Computed values

Q: What does r2SCAN on HSE06 geometries give for the (N_C + Cl_C) complex in 4H-SiC (4H polytype, charge -1, spin 1/2, on the hexagonal site of C and the hexagonal site of C, about C1 symmetry, nucleus: C with 4 Si at 1.83 to 1.89 Å, 1.83 Å from the atom with the most spin) (remark: rough, as it's sensitive to the k-mesh; in a test radical the isotropic part was over 25% off the all-electron value)?
A: The isotropic ¹³C hyperfine coupling a is 32.7 MHz and the axial ¹³C hyperfine coupling b (A∥ = a + 2b) is 2.14 MHz.

Q: What does PBEsol on HSE06 geometries give for Au_C in diamond (C) (charge -2, spin 1/2, about Cs symmetry, nucleus: C with 4 C at 1.52 to 1.55 Å, 2.32 Å from the atom with the most spin)?
A: The isotropic ¹³C hyperfine coupling a is 26.0 MHz, the axial ¹³C hyperfine coupling b (A∥ = a + 2b) is 2.45 MHz and the net spin on the atom (in its Voronoi cell) is 0.022 electrons.